{"compound": "MoI4* on Mo3Si(110) (Si-terminated) with 7.4 Cl per nm² pre-adsorbed", "system": "1.35 nm² cell", "method": "rev-vdW-DF2", "remark": "the layer rearranges into a higher form than its reference, and a lower one may exist", "nearest surface Mo distance from adsorbate I [angstrom]": 2.82, "maximum Mo-I bond length within the adsorbate [angstrom]": 2.87}